Calculated properties

[r2SCAN with semicore states] amorphous InGaZnO4 cooled from the melt at 3 K/ps, O atom (bonded to 3 In and 1 Ga at 2.06 to 2.35 Å), non-defective cell, melt-quench realization 7 (remark: such values missed their lab check; a learned potential made the glass): quadrupole coupling C_Q of ¹⁷O = 2.89 MHz